Simulation summary

Formula	Space group	Case	Method	Remark	Result	expt.
cubic CsVBr₆	F4̄3m, #216	-	WC	doubtful: it includes the strain energy of another functional's geometry	enthalpy of formation -1.08 eV/atom	-
triclinic PbCd₂ZnSe₄	P1, #1	ordering with P1 symmetry, 58% of pairs unlike	r²SCAN	-	cell volume per atom 27.9 Å^3/atom	-
rhombohedral Ti₂V₂C₃	R3m, #160	(0001)-plane biaxial strain: +2%	GGA-PBEsol	-	cell volume per atom 10.6 Å^3/atom	-
trigonal USb₂O₆	P3̄m1, #164	-	HSE	doubtful: it includes the strain energy of another functional's geometry	enthalpy of formation -1.97 eV/atom	-
monoclinic Zr₂TiPtS₈	P2/m, #10	+3.6% [010] uniaxial strain, lateral dimensions fixed	SevenNet-l3i5+D3(BJ) (machine-learned potential)	-	total energy per atom referenced to zero strain 10.52 meV/atom; axial stress under uniaxial loading (tensile positive) 4.649 GPa	-
Fe6GaMg	P4/mmm	-	r²SCAN	-	magnetic moment 1.89 μ_B/atom	-
hexagonal lithium nitride (Li₃N)	P6/mmm, #191	-	GW (G₀W₀@PBE)	-	calculated smallest direct gap 1.972 eV	-
triclinic Mg₃HgTi₄N₈	P1, #1	-	GGA-PBEsol	-	cell volume per atom 12.8 Å^3/atom	-
orthorhombic SbS₃	Cmcm, #63	-	rVV10	-	enthalpy of formation -0.16 eV/atom	-
KFeO3	R-3	-	HSE12	-	calculated VBM–CBM gap 2.58 eV	-
Zn7CuO8	P4/mmm	-	GGA-PBEsol	doubtful: two programs disagree under PBEsol	maximum local spin moment 0.278 μB	-
orthorhombic silver antimony telluride (AgSbTe₂)	Cmmm, #65	-	OFR2	-	calculated VBM–CBM gap 0.00 eV	AgSbTe2 (rocksalt, Fm-3m): band gap 0.01 eV
rhombohedral CrInF₆	R3̄, #148	-	GGA-PBEsol	-	cell volume per atom 13.1 Å^3/atom	-
HfTiW2Si4	Pmmm	-	r²SCAN	-	cell volume per atom 15.0 Å^3/atom	-
CoNi2Cd	P4/mmm	-	GGA-PBEsol	-	enthalpy of formation 0.11 eV/atom	-
Ti4CdSb	P-6m2	-	mBEEF	-	enthalpy of formation -0.26 eV/atom	-
Ga6P2AsSb3	P3m1	+2% biaxial strain in the (0001) plane, other dimensions held	r²SCAN	-	avg. NN distance rNN 2.496 angstrom; minimum first-shell coordination distance d_min of Ga 2.364 angstrom; first-shell Ga bond distance (max.) 2.678 angstrom	-
rhombohedral MnAl₂PbO₆	R3, #146	-	HISS	not the ground state	maximum local spin moment 2.822 μB	-
orthorhombic Ta₃W₁₃	Amm2, #38	-1% uniaxial deformation along [010]	r²SCAN	-	cell volume per atom 16.2 Å^3/atom	-
hexagonal LaNi₂Ga	P6₃/mmc, #194	-	GGA-PBEsol	-	cell volume per atom 17.7 Å^3/atom	-
L12 Fe₃Ga	-	-	revTPSS	-	magnetic moment 1.75 μ_B/atom	-
trigonal Cu₂CoAlO₄	P3̄m1, #164	-	r²SCAN	-	enthalpy of formation -1.74 eV/atom	-
tetragonal Sc₅Ag₄Tl	P4/mmm, #123	-	GGA-PBEsol	-	enthalpy of formation -0.32 eV/atom	-
tetragonal TeSe₂	P4₁2₁2, #92	-	optPBE-vdW	-	E_onset (α = 10 μm⁻¹) 1.193 eV; reflectivity R(λ = 589 nm) 55.77 %; index of refraction at 589 nm 4.688; imaginary refractive index (589 nm) 3.169; index of refraction at 193 nm 1.368; imaginary refractive index (193 nm) 1.137	-